First-principles data

PF3-precovered Mo(110) (3.6 PF3 per nm²) with adsorbed OOH, 1.12 nm² cell
functional: rev-vdW-DF2
remark: only a state on top of the layer, and a chemisorbed one may have been missed
O-O bond length within the adsorbate: 1.34 Å
O-H bond length within the adsorbate: 0.99 Å